DFT results

LC-ωPBE-D3(BJ)/SMD//B3LYP-D4 with no outer waters run on the aqueous equilibrium [HfF3(H2O)5]⁺ + F⁻ ⇌ [HfF4(H2O)4] + H2O (remark: the same calculation in ωB97M-V/SMD missed its lab check; the method's mean absolute error on like measurements is 10.4 log units; a structure keeps a stray imaginary mode) finished: log10 K_assoc at T = 25 °C = 18.6
r2SCAN+rVV10 run on Co(CO)3(NO) on NH-covered TiN(111) (θ = 1 ML NH, next-layer N sites), molecular adsorption, coverage 1.08 nm⁻² (remark: an idealized termination) finished: net charge of the adsorbed species by Bader partitioning = -0.24 e, Δφ upon adsorption = 0.98 eV